Crystal; System; Functional; Remark; ΔE_diss(0 K) [eV]
gas-phase dissociation iPrCpH → iPrCp + H; parent molecule: 1-isopropylcyclopentadiene; PBE0-D3(BJ)//ωB97X-D3(BJ); not checked against measurements; 3.27
the gas-phase dissociation MoO2Me → Mo(O)Me + O; -; B2GP-PLYP-D3(BJ)//ωB97X-D3(BJ); not checked against measurements; 6.79
gas-phase dissociation Hacnac → CH3NHC(CH)CH3 + CH3CO; parent molecule: 4-methylamino-3-penten-2-one; ωB97M-V//ωB97X-D3(BJ); not checked against measurements; 4.62
gas-phase RuH2(CO) fragmenting into RuH(CO) and atomic hydrogen; -; r2SCAN-D4//ωB97X-D3(BJ); not checked against measurements; 2.92
cleavage of the RuBr(CO)2–CO bond in gas-phase RuBr(CO)3; -; PBE0-D3(BJ)//ωB97X-D3(BJ); not checked against measurements; 1.34
gas-phase dissociation WF5(NEt2) → WF4(NEt2) + F; -; r2SCAN-D4//ωB97X-D3(BJ); not checked against measurements; 4.83
gas-phase dissociation BaMe → Ba + CH3; -; PBE0-D3(BJ)//ωB97X-D3(BJ); not checked against measurements; 1.92
gas-phase dissociation AlH2(OSiMe3) → AlH2 + OSiMe3; -; CCSD(T)//ωB97X-D3(BJ); not checked against measurements; 5.90
the gas-phase dissociation HfCp2Me → HfCpMe + Cp; -; B2GP-PLYP-D3(BJ)//ωB97X-D3(BJ); not checked against measurements; 4.90
gas-phase dissociation GeHMe2Cl → GeMe2Cl + H; -; ωB97M-V//ωB97X-D3(BJ); not checked against measurements; 3.51
gas-phase dissociation SnCl2(py) → SnCl2 + pyridine; py: pyridine; PBE0-D3(BJ)//ωB97X-D3(BJ); not checked against measurements; 1.01
gas-phase GeBrI2 fragmenting into GeI2 and atomic bromine; -; PBE0-D3(BJ)//ωB97X-D3(BJ); not checked against measurements; 1.78
gas-phase ZnCl2 fragmenting into ZnCl and atomic chlorine; -; B2GP-PLYP-D3(BJ)//ωB97X-D3(BJ); not checked against measurements; 4.31
cleavage of the NbF5–NH3 bond in gas-phase NbF5(NH3); -; PBE0-D3(BJ)//ωB97X-D3(BJ); not checked against measurements; 1.15
gas-phase dissociation Mo(PMe3)2 → Mo(PMe3) + PMe3; -; r2SCAN-D4//ωB97X-D3(BJ); "not checked against measurements; a ground state's spin is unsure"; 0.72
the gas-phase dissociation Co(CO)(NO)(CNMe) → Co(CO)(CNMe) + NO; CNMe: methyl isocyanide; r2SCAN-D4//ωB97X-D3(BJ); "not checked against measurements; the double hybrid and the other functionals disagree"; 2.35
the gas-phase dissociation Ir(OMe)3 → Ir(OMe)2 + OCH3; -; PBE0-D3(BJ)//ωB97X-D3(BJ); "not checked against measurements; a ground state's spin is unsure"; 2.69
gas-phase dissociation Te(tBu)2 → Te(tBu) + tBu; -; PBE0-D3(BJ)//ωB97X-D3(BJ); not checked against measurements; 1.82
gas-phase SiHFBrI fragmenting into SiHFI and atomic bromine; -; CCSD(T)//ωB97X-D3(BJ); not checked against measurements; 3.97
gas-phase PtCl2(CO)2 fragmenting into PtCl(CO)2 and atomic chlorine; -; PBE0-D3(BJ)//ωB97X-D3(BJ); not checked against measurements; 3.33
gas-phase dissociation GeMeF3 → GeF3 + CH3; -; ωB97M-V//ωB97X-D3(BJ); not checked against measurements; 3.65
the gas-phase dissociation LaCp3 → LaCp2 + Cp; -; ωB97M-V//ωB97X-D3(BJ); not checked against measurements; 4.38
cleavage of the Ni(C2H4)(CO)–CO bond in gas-phase Ni(C2H4)(CO)2; -; r2SCAN-D4//ωB97X-D3(BJ); not checked against measurements; 1.93
fragmentation of AuF into gold and fluorine atoms in the vapor phase; -; CCSD(T)//ωB97X-D3(BJ); not checked against measurements; 2.99
gas-phase dissociation RuMeCl → RuCl + CH3; -; ωB97M-V//ωB97X-D3(BJ); "not checked against measurements; a ground state's spin is unsure"; 2.06
gas-phase AsH2Br fragmenting into AsHBr and atomic hydrogen; -; PBE0-D3(BJ)//ωB97X-D3(BJ); not checked against measurements; 2.83
gas-phase CH2Br2 fragmenting into CHBr2 and atomic hydrogen; -; B2GP-PLYP-D3(BJ)//ωB97X-D3(BJ); not checked against measurements; 4.04
the gas-phase dissociation SiH2FBr → SiH2Br + F; -; CCSD(T)//ωB97X-D3(BJ); not checked against measurements; 6.55
dissociation of gaseous Sn(SH) into Sn and SH; -; B2GP-PLYP-D3(BJ)//ωB97X-D3(BJ); "not checked against measurements; an atom's spin-orbit lowering may be too small"; 2.99
the gas-phase dissociation MoCl2(PMe3) → MoCl(PMe3) + Cl; -; r2SCAN-D4//ωB97X-D3(BJ); not checked against measurements; 4.06
gas-phase dissociation MoO2(OMe)2 → MoO2(OMe) + OCH3; -; B2GP-PLYP-D3(BJ)//ωB97X-D3(BJ); not checked against measurements; 4.29
gas-phase AlCl3(OH2) fragmenting into AlCl2(OH2) and atomic chlorine; -; ωB97M-V//ωB97X-D3(BJ); not checked against measurements; 5.33